Calculated properties

## Ru(0001), with a full layer of H in fcc hollows, surface Ru atom (bonded to 2 H and 9 Ru; level with the adsorbate-free surface's top heavy atom; one of 3 alike) beside reacted Ti(NMe2)4 (turned into C8H25N4Ti (with H from the slab, with no bond to the surface)), coverage 0.99 per nm²
r²SCAN ΔSCF on r²SCAN+rVV10 geometries results
remark: its lab check passed, but had no case like this; other products may be lower
Ru 3d5/2 binding energy (referenced to the Fermi level, calibrated to one measured line): 279.71 eV
Ru 3d5/2 core-level shift with respect to the substrate line: -0.28 eV
Ru 3d5/2 XPS shift due to initial-state effects, measured from the substrate's own peak: -0.22 eV
Ru 3d5/2 final-state shift vs. the substrate line: -0.06 eV